First-principles data

We ran GGA-PBE on rhombohedral CuSn₂P₂ in R-3m and found that its density ρ is 5.62 g/cm3, its formation energy with respect to competing phases is 168 meV per atom, its E_coh is 3.29 eV per atom and its total density of states (TDOS) at EF is 0.32 per eV per atom. We ran r²SCAN on tetragonal CaPd₂Si₂ in I4/mmm and found that its density ρ is 5.91 g/cm3, its formation energy with respect to competing phases is -65 meV per atom, its E_coh is 4.74 eV per atom and its total density of states (TDOS) at EF is 0.51 per eV per atom. We ran r2SCAN+U on BaNiO2 in Fdd2 and found that its density ρ is 6.15 g/cm3 and its formation energy with respect to competing phases is 140 meV per atom. When monoclinic (SCl₂)(POCl₃) in P2₁/m is calculated with r²SCAN, the density ρ is 1.89 g/cm3, the formation energy with respect to competing phases is 42 meV per atom and the E_coh is 2.77 eV per atom. When monoclinic Cs₃AgCd₂Sn₂ in C2/m (non-spin-polarized) is calculated with r²SCAN, the density ρ is 4.91 g/cm3 and the E_coh is 1.95 eV per atom. We ran r²SCAN on MgCuAlH6 in P42nm and found that its density ρ is 2.60 g/cm3, its formation energy with respect to competing phases is 116 meV per atom and its E_coh is 2.60 eV per atom. We ran r2SCAN+U on hexagonal Rb₂NiPdF₆ in P6₃/mmc and found that its density ρ is 4.91 g/cm3 and its formation energy with respect to competing phases is 6 meV per atom. When cubic LiBC₄N₄ in P-43m is calculated with GGA-PBE, the density ρ is 1.19 g/cm3, the formation energy with respect to competing phases is 407 meV per atom and the E_coh is 6.06 eV per atom. Experimentally, it has a density of 1.228 g/cm³ (cubic, calculated from X-ray cell). We ran r2SCAN+rVV10 on orthorhombic YCl₃ in Pnma and found that its density ρ is 3.49 g/cm3 and its E_coh is 4.75 eV per atom. Measurements on YCl3 (C2/m) find a cohesive energy of 4.64 eV per atom (heats of formation). Measurements on YCl3 (monoclinic, C2/m) find a density of 2.61 g/cm³ (298 K, X-ray density). When tetragonal PbSe in I4₁/a is calculated with r2SCAN+rVV10, the density ρ is 8.13 g/cm3, the formation energy with respect to competing phases is 102 meV per atom and the E_coh is 3.47 eV per atom. As measured, PbSe (Fm-3m) has a cohesive energy of 523 kJ/mol (heats of formation). As measured, PbSe (cubic, Fm-3m) has a density of 8.15 g/cm³. We ran r²SCAN on LuMnSi in Pnma and found that its density ρ is 8.00 g/cm3, its formation energy with respect to competing phases is -31 meV per atom, its E_coh is 4.73 eV per atom and its total density of states (TDOS) at EF is 0.69 per eV per atom. We ran r²SCAN on orthorhombic Cr₂TaWO₈ in Imm2 and found that its density ρ is 7.70 g/cm3 and its E_coh is 6.35 eV per atom.